Simulation summary

HSE06 gives As on Si's site next to interstitial Ni in diamond cubic Si (space group Fd-3m) (net spin 0 μB at charge +1 and 1 μB at charge 0) (remark: the pair isn't bound at some charges; depends on the cell's size; such barriers missed their lab check, and real ones can be far lower) a Marcus capture barrier (electron capture at charge +1) of 0.01 eV.
HSE06 predicts that Cu incorporated on the Ti sublattice (Cu_Ti) in anatase (titanium dioxide) (net magnetization 2 μB (q = -1), 1 μB (q = -2)) (remark: the carrier changes its orbital on the way; such barriers missed their lab check, and real ones can be far lower) has a Marcus capture barrier (electron capture at charge -1) of 0.25 eV.
HSE06 predicts that an interstitial H atom (H_i) in hexagonal boron nitride (net magnetization 1 μB (q = 0), 0 μB (q = -1)) (remark: one charge is never the lowest (negative U); such barriers missed their lab check, and real ones can be far lower) has a Marcus capture barrier (electron capture at charge 0) of 1.13 eV.
r²SCAN predicts that a C–vacancy defect pair (C_N–V_N) in beta-silicon nitride (on N bonded to 3 Si at 1.73 Å on average and N bonded to 3 Si at 1.74 Å on average, magnetization 0 μB per cell at charge 0 and 1 μB per cell at charge -1) (remark: such barriers missed their lab check, and real ones can be far lower) has a Marcus capture barrier (electron capture at charge 0) of 0.14 eV, a classical capture barrier from the configuration-coordinate curves (hole capture at charge -1) of 2.37 eV and a Marcus capture barrier (hole capture at charge -1) of 0.48 eV.
DD-r2SCAN gives Na incorporated on the Al sublattice (Na_Al) in aluminum nitride (net magnetization 3 μB (q = +1), 2 μB (q = 0)) (remark: the spin is unsure; the carrier changes its orbital on the way; such barriers missed their lab check, and real ones can be far lower) a Marcus capture barrier (hole capture at charge 0) of 0.16 eV.
HSE06 predicts that Sb incorporated on the Ga sublattice (Sb_Ga) in gallium phosphide (net magnetization 0 μB (q = 0), 1 μB (q = -1)) (remark: from an extrapolated curve; such barriers missed their lab check, and real ones can be far lower) has a Marcus capture barrier (electron capture at charge 0) of 0.03 eV.
HISS predicts that a vacancy of Al in zinc-blende AlAs (space group F-43m) (net spin 3 μB at charge 0 and 2 μB at charge -1) (remark: the spin is unsure; the carrier changes its orbital on the way; such barriers missed their lab check, and real ones can be far lower) has a Marcus capture barrier (electron capture at charge 0) of 0.88 eV and a Marcus capture barrier (hole capture at charge -1) of 0.27 eV.
HISS predicts that Ag on Zn's site in zinc-blende ZnSe (space group F-43m) (net spin 1 μB at charge 0 and 0 μB at charge -1) (remark: such barriers missed their lab check, and real ones can be far lower) has a Marcus capture barrier (hole capture at charge -1) of 0.08 eV.